Formula  Space group  Case  Functional  Remark  Result
ZrSi3C2Ge2  Cmm2  -  PET-OMAD-S (machine-learned potential)  without LO-TO splitting  highest zone-center phonon 765 cm⁻¹
AlGa3O6  Cm  uniaxially strained by +1% along [001]  GGA-PBE  -  lattice constant a 12.25 Å; lattice constant b 3.041 Å; lattice constant c 5.897 Å; density 5.184 g/cm³; mean distance to the nearest neighbour 1.880 Å; shortest distance from Ga to its first shell of neighbours 1.857 Å